Simulation summary

CaPdCd (space group Pnma, no. 62) by r2SCAN+D3(BJ) → density of states within about 0.4 eV of the Fermi level 0.400 states/eV per atom
L10 AuCu (space group P4/mmm), Ge substituting for Au, 1 in 16 by HSE06 (remark: doubtful: it relaxed to a cell whose proportions differ from the given one's by over 8%) → density of states within about 0.4 eV of the Fermi level 0.232 states/eV per atom